Task: estimate the r²SCAN+rVV10//rev-vdW-DF2 result for the dissociation of adsorbed CH3Cl into adsorbed CH3 and Cl on the N/Ti-terminated TiN(100) surface (remark: the same calculation in rev-vdW-DF2 missed its lab check; a structure isn't fully relaxed).
Answer: transition-state energy relative to the adsorbed reactant 0.13 eV and transition-state energy referenced to the vapour-phase reactant -0.43 eV

Task: estimate the rev-vdW-DF2 result for the fragmentation of surface-bound Mo(NH)F2 into surface-bound MoF2 and NH on the (001) face of beta-Mo2N terminated by molybdenum and nitrogen (remark: this method missed its lab check).
Answer: transition-state energy relative to the adsorbed reactant 1.24 eV

Task: estimate the RPBE//rev-vdW-DF2 result for the reaction H2O* → OH* + H* on Ni(111).
Answer: transition-state energy relative to the adsorbed reactant 1.01 eV and transition-state energy referenced to the vapour-phase reactant 0.96 eV

Task: estimate the RPBE//rev-vdW-DF2 result for the dissociation of adsorbed HCN into adsorbed CN and H on Cu(111) (remark: the reactant is unbound in this method, so this means little).
Answer: transition-state energy relative to the adsorbed reactant 1.04 eV

Task: estimate the RPBE//rev-vdW-DF2 result for scission of surface-bound CHC(C)O into surface-bound CCO and CH on Rh(211) predosed with O to 16.9 atoms/nm² (lateral cell area: 1.07 nm²) (remark: the surface itself rearranges; the layer rearranges into a higher form than its reference, and a lower one may exist; an adsorbed state may be short-lived; the layer has a lower arrangement that the search missed; may include a further rebuilding of the surface; the layer is metastable).
Answer: transition-state energy relative to the adsorbed reactant 1.02 eV

Task: estimate the RPBE//rev-vdW-DF2 result for the elementary step acacH* → acac* + H* on the (111) surface of molybdenum (Hacac: acetylacetone (enol), acac: acetylacetonate).
Answer: transition-state energy relative to the adsorbed reactant 0.51 eV and transition-state energy referenced to the vapour-phase reactant -0.25 eV

Task: estimate the r²SCAN+rVV10//rev-vdW-DF2 result for the reaction CH3NH* → CH3* + NH* on Si-terminated PtSi(011) (axes b < a < c) (remark: the same calculation in rev-vdW-DF2 missed its lab check).
Answer: transition-state energy relative to the adsorbed reactant 2.88 eV

Task: estimate the rev-vdW-DF2 result for the dissociation of adsorbed HCOOH into adsorbed COOH and H on O-precovered Ru(0001) (11.8 O atoms per nm²) (lateral cell area: 1.02 nm²) (remark: this method missed its lab check on clean surfaces' barriers).
Answer: transition-state energy relative to the adsorbed reactant 1.14 eV, reverse barrier referenced to the products adsorbed separately 0.80 eV, transition-state energy referenced to the vapour-phase reactant 0.52 eV and ETS(covered) − ETS(clean), both relative to the gas phase 1.13 eV

Task: estimate the rev-vdW-DF2 result for ring-opening of surface-bound cyclo[C(CC)CCHCHCH] into CCHCHCHCCC* on the aluminum/cobalt-terminated (110) facet of CoAl (remark: this method missed its lab check).
Answer: transition-state energy relative to the adsorbed reactant 0.87 eV

Task: estimate the rev-vdW-DF2 result for Cl abstraction from adsorbed cyclo[C(CH2CH3)(SiCl2)CHCHCHCH] giving adsorbed cyclo[C(CH2CH3)(SiCl)CHCHCHCH] and adsorbed Cl on Ni-terminated δ-Ni2Si(100) (b < a < c setting) (remark: this method missed its lab check).
Answer: transition-state energy relative to the adsorbed reactant 0.28 eV

Q: What does RPBE//rev-vdW-DF2 give for the reaction SiF2CH3* → SiFCH3* + F* on Ir(111)?
A: The transition-state energy relative to the adsorbed reactant is 1.55 eV.

Task: estimate the optB88-vdW//rev-vdW-DF2 result for cyclo[CH(SiI2)CHCHCHCH]* -> (Cp)* + SiI2* on Co/Si-terminated CoSi(100) (remark: the same calculation in rev-vdW-DF2 missed its lab check; a bond is so stretched that an adsorbate may be little more than its pieces; the barrier may be far too high, as the path may not begin at the reactant's lowest pose).
Answer: transition-state energy relative to the adsorbed reactant 0.79 eV

Q: What does RPBE//rev-vdW-DF2 give for splitting of chemisorbed CH3CH2CH2 into adsorbed CH3CHCH2 and a hydrogen adatom on Al-terminated Al3Ta(110)?
A: The transition-state energy relative to the adsorbed reactant is 1.12 eV.

Q: What does rev-vdW-DF2 give for the reaction CH3CHCH* → CH3CCH* + H* on Si-terminated tetragonal MoSi2(112) (remark: this method missed its lab check; the surface itself rearranges; the saddle is mainly another motion than the bond's breaking)?
A: The transition-state energy relative to the adsorbed reactant is 1.40 eV.

Q: What does optB88-vdW//rev-vdW-DF2 give for the surface reaction SiH3N(CH3)2(ads) → SiH2N(CH3)2(ads) + H(ads) on Ni/Si-terminated NiSi(111) with 2.6 Si adatoms per nm² (lateral cell area: 1.16 nm²) (remark: the same calculation in rev-vdW-DF2 missed its lab check on clean surfaces' barriers; the saddle is mainly another motion than the bond's breaking)?
A: The transition-state energy relative to the adsorbed reactant is 0.49 eV and the transition-state energy referenced to the vapour-phase reactant is -0.45 eV.

Q: What does RPBE//rev-vdW-DF2 give for Ru(CH3)Cl3* → RuCl3* + CH3* on Al-terminated RuAl(100) (remark: further bonds break past the saddle)?
A: The transition-state energy relative to the adsorbed reactant is 1.13 eV.

Task: estimate the rev-vdW-DF2 result for the reaction Al(N(CH3)2)2(iPr-amd)* → Al(N(CH3)2)(iPr-amd)* + N(CH3)2* on Al/Ni-terminated NiAl(110) (iPr-amd: N,N'-diisopropylacetamidinate) (remark: this method missed its lab check).
Answer: transition-state energy relative to the adsorbed reactant 0.31 eV and transition-state energy referenced to the vapour-phase reactant -1.68 eV

Q: What does r²SCAN+rVV10//rev-vdW-DF2 give for splitting of chemisorbed CH3 into adsorbed CH2 and a hydrogen adatom on Si-terminated NbSi2(10-12) (remark: the same calculation in rev-vdW-DF2 missed its lab check; the barrier may be too low, as DFT didn't follow the whole path)?
A: The transition-state energy relative to the adsorbed reactant is 0.94 eV.

Task: estimate the RPBE//rev-vdW-DF2 result for the reaction SiH2OCH3* → SiHOCH3* + H* on Si-terminated ZrSi2(021) (axes c < a < b).
Answer: transition-state energy relative to the adsorbed reactant 0.62 eV

Q: What does RPBE//rev-vdW-DF2 give for splitting of chemisorbed SiH2CH2CHCH2 into adsorbed SiHCH2CHCH2 and a hydrogen adatom on Si-terminated NiSi2(111) (remark: the saddle is mainly another motion than the bond's breaking)?
A: The transition-state energy relative to the adsorbed reactant is 0.66 eV.

Task: estimate the RPBE//rev-vdW-DF2 result for H loss from cyclo[CH(CH3)CH2CH2CH2CH2]* to the surface, giving cyclo[C(CH3)CH2CH2CH2CH2]* + H*, on Al/Sc-terminated Al3Sc(111) (remark: the reactant is unbound in this method, so this means little).
Answer: transition-state energy relative to the adsorbed reactant 1.59 eV

Q: What does r²SCAN+rVV10//rev-vdW-DF2 give for the reaction Co(tmeda)Cl* → CoCl* + tmeda* on Si-terminated CoSi2(111) (tmeda: tetramethylethylenediamine) (remark: the same calculation in rev-vdW-DF2 missed its lab check; only an estimate, as no saddle converged)?
A: The transition-state energy relative to the adsorbed reactant is 0.37 eV.

Task: estimate the rev-vdW-DF2 result for the formation of CH2CH* and H* from adsorbed C2H4 on (010)-oriented ScSi with Sc/Si surface termination (Miller indices for c < a < b) (remark: this method missed its lab check).
Answer: transition-state energy relative to the adsorbed reactant 0.90 eV and transition-state energy referenced to the vapour-phase reactant -0.02 eV

Q: What does rev-vdW-DF2 give for the dissociation of adsorbed Al(CH2CHCH2)Cl into adsorbed Al(CH2CHCH2) and Cl on the Al/Ir-terminated IrAl(110) surface (remark: this method missed its lab check)?
A: The transition-state energy relative to the adsorbed reactant is 0.90 eV.

Task: estimate the optB88-vdW//rev-vdW-DF2 result for the reaction AlClI2* → AlI2* + Cl* on Al/Rh-terminated RhAl(110) (remark: the same calculation in rev-vdW-DF2 missed its lab check; a pose with a barely broken bond is lower; the saddle has no imaginary mode on a rigid slab).
Answer: transition-state energy relative to the adsorbed reactant 0.14 eV

Q: What does optB88-vdW//rev-vdW-DF2 give for the dissociation of adsorbed Ta(NH2)(HF) to adsorbed Ta(NH2) and HF on N-terminated ε-TaN(10-11) (remark: the same calculation in rev-vdW-DF2 missed its lab check; freeing the products takes more than this barrier; a reactant or product has no intact minimum)?
A: The transition-state energy relative to the adsorbed reactant is 0.20 eV.

Task: estimate the optB88-vdW//rev-vdW-DF2 result for the step c-[CH(O)CH2CH2CHCHCH](ad) → chd(ad) + O(ad) on the (110) facet of W (chd: 1,3-cyclohexadiene) (remark: the same calculation in rev-vdW-DF2 missed its lab check).
Answer: transition-state energy relative to the adsorbed reactant 0.27 eV

Task: estimate the rev-vdW-DF2 result for splitting of chemisorbed Al(C2H5)2F into adsorbed Al(C2H5)2 and a fluorine adatom on Al-terminated Al3Ti(110) (remark: this method missed its lab check).
Answer: transition-state energy relative to the adsorbed reactant 0.52 eV and transition-state energy referenced to the vapour-phase reactant -0.87 eV

Task: estimate the r²SCAN+rVV10//rev-vdW-DF2 result for splitting of chemisorbed SiHCl3 into adsorbed SiHCl2 and a chlorine adatom on Si-terminated Mo3Si(110) (remark: the same calculation in rev-vdW-DF2 missed its lab check; DFT didn't follow the whole path).
Answer: transition-state energy relative to the adsorbed reactant 0.00 eV and transition-state energy referenced to the vapour-phase reactant -0.51 eV

Task: estimate the RPBE//rev-vdW-DF2 result for the dissociation of Al(CH3CH(CH3)O)I* into AlI* and CH3CH(CH3)O* on Al-terminated γ-TiAl(110).
Answer: transition-state energy relative to the adsorbed reactant 0.78 eV

Q: What does RPBE//rev-vdW-DF2 give for loss of a C atom from CH2C(C)O* to the Pt(111) surface, leaving CH2CO* + C*?
A: The transition-state energy relative to the adsorbed reactant is 0.82 eV.

Q: What does r²SCAN+rVV10//rev-vdW-DF2 give for the CH3CH* → CH2CH* + H* step on the Si-terminated IrSi(011) slab (axes b < a < c) (remark: the same calculation in rev-vdW-DF2 missed its lab check)?
A: The transition-state energy relative to the adsorbed reactant is 1.19 eV.